Simulation summary

Mo<sub>5</sub>TaK<sub>2</sub>S<sub>6</sub> [Pm, monoclinic] was studied in r²SCAN+rVV10, from the Fermi surface, where its mean plasma frequency equals 1.93 eV.

Rh<sub>3</sub>Pr<sub>2</sub>Ge [R-3m, rhombohedral] was studied in r²SCAN+rVV10, from the Fermi surface, where its mean plasma frequency equals 4.56 eV.